Calculated properties

c-C5H5(a) + O(a) → c-[CCHCHCHCH](a) + OH(a) on Mo(321)
functional: rev-vdW-DF2
C-H bond length in the transition state (breaking bond): 1.55 Å
H-O bond length in the transition state (forming bond): 1.20 Å
TS imaginary mode frequency with a frozen slab (absolute value): 1367 cm-1
q_Bader(ads) at the TS: -1.43 e
ΔZPE‡ (forward): -0.12 eV

CH3C(C)CHC(CH2)CH2 + O → CH3C(C)CC(CH2)CH2 + OH reaction with all species adsorbed on Ru(10-15)
functional: rev-vdW-DF2
C-H bond length in the transition state (breaking bond): 1.43 Å
H-O bond length in the transition state (forming bond): 1.23 Å
TS imaginary mode frequency with a frozen slab (absolute value): 1510 cm-1
q_Bader(ads) at the TS: -1.71 e
ΔZPE‡ (forward): -0.17 eV